DFT results

[RPBE//rev-vdW-DF2] CH3OH(ads) → CH3(ads) + OH(ads) on Cp-precovered Ir(111) (1.9 (Cp) per nm²), slab cell with a surface area of 1.61 nm² (remark: the layer has a lower arrangement that the search missed): energy barrier for the surface reaction from the adsorbed initial state = 2.19 eV, reverse activation barrier from the separately adsorbed products = 1.95 eV, apparent activation energy relative to the gas-phase reactant = 2.17 eV
[LAK on r²SCAN geometries] amorphous In-Ga-Zn oxide (In:Ga:Zn = 1:3:6), O atom (bonded to 4 Zn; 3.37 Å from the defect) at interstitial H (charge +1; as a hydroxyl; nearest metals Ga at 2.4 Å, Zn at 2.6 Å, Zn at 2.6 Å, Ga at 2.8 Å and Zn at 3.1 Å) (remark: such values missed their lab check; a learned potential made the glass): ¹⁷O quadrupole coupling C_Q (eQV_zz/h) = 2.17 MHz
[rev-vdW-DF2] parallel bilayer of CdI2-type ZnCl2 on GaS sliding from AbbA BcA to AbbA CaB stacking, stacking written from the bottom layer up, anion sites capitalized, lattice mismatch fully accommodated by strain (remark: not checked against measurements; this method probably binds layers somewhat too strongly): interlayer binding energy (in AbbA BcA stacking) = 14.14 meV/Å², ΔE_slide from AbbA BcA stacking = 11.10 meV per unit cell, sliding barrier per area (out of AbbA BcA stacking) = 0.999 meV/Å², interlayer slip barrier from AbbA CaB stacking = 10.60 meV per unit cell
[LC-ωPBE-D3(BJ)/SMD//B3LYP-D4] Si–N bond cleavage in Si(CH3)2(NH2)-NHSiH3 (a cluster model of SiCN) by aqueous F⁻ in the presence of NH4⁺, with 3 extra water molecules treated explicitly, 1 mol L⁻¹ preassembled etchant, via an associative pathway (remark: this method missed its lab check): Gibbs energy change ΔG for forming the prereaction complex from the separated reactants at 25 °C = 16.9 kJ/mol, ΔG‡(TS1) vs. separated reactants (Si–F formation + H transfer, 25 °C) = 67.8 kJ/mol, ΔG of the adduct intermediate with respect to the separate reactants at 25 °C = 44.4 kJ/mol, relative free energy of the product complex (PC) at 25 °C, with the sum of the isolated reactants set to zero = -15.1 kJ/mol